Computed values

CdZn4Te5 (space group R3m), (11-20) surface, 4.3 Å film by DFT (PBEsol) → γ_surf 0.26 J m⁻²
D03 TaW3, neutral vacancy on the W sublattice (VW) (next to 4 Ta and 4 W), periodic cell with 32 atoms by DFT (PBEsol) → density of electronic states g(E) within roughly 0.4 eV on either side of the Fermi level 0.528 states/eV per atom
InSn, slab model of the (010) surface, ~10 Å slab cut parallel to {110} of the cubic parent structure, with Al occupying the outermost In sites by DFT (PBE) → calculated band gap Eg 0.00 eV
Ag2Cl5Na3(0 1 0) (space group Immm), 5.5 Å thin film by DFT (PBE) → calculated minimum vertical band gap 2.344 eV